Calculations on an O atom (bonded to 1 In, 1 Ga and 2 Zn at 1.89 to 2.37 Å) in amorphous InGaZnO4 generated with a cooling rate of 270 K/ps (defect-free, quenched sample 5) with r²SCAN (remark: such values missed their lab check; a learned potential made the glass; the sign means little, as η is near 1) yield an oxygen-17 quadrupolar coupling C_Q of -1.60 MHz and a ηQ of 0.95.